Calculated properties

r2SCAN+rVV10 gives Pt$_2$MoS$_6$ (space group C2/m) (remark: doubtful: it includes the strain energy of another functional's geometry) a formation energy of -0.5 eV per atom.
r2SCAN+SOC gives In4Ga3N6Sb (space group R3m) (remark: doubtful: it includes the strain energy of another functional's geometry) a formation energy of -0.1 eV per atom.
r²SCAN predicts that In2BiS4 (space group Imma) (+3% uniaxial strain along [010]) has an energy relative to the unstrained cell of 1.747 meV/atom and a uniaxial stress, positive in tension of 0.671 GPa.
LDA predicts that BaZn$_7$O$_8$ (space group P3m1) (remark: doubtful) has a hole mass (harmonic mean over directions) of 4.481 m_e.
PBEsol gives Ni$_7$Mg (space group Fm$\bar{3}$m) a bulk modulus of 190 GPa.
PBEsol gives Ca$_3$CrO$_6$ (space group R3) a volume of 12 Å³ per atom.
ωB97X gives Ba$_3$RhC$_3$N$_3$ (space group P6$_3$/m) a calculated smallest direct gap of 5.250 eV.
LDA gives Sc$_2$CoSnGe (space group C2/m) (remark: doubtful: it includes the strain energy of another functional's geometry) a formation energy of -0.7 eV per atom.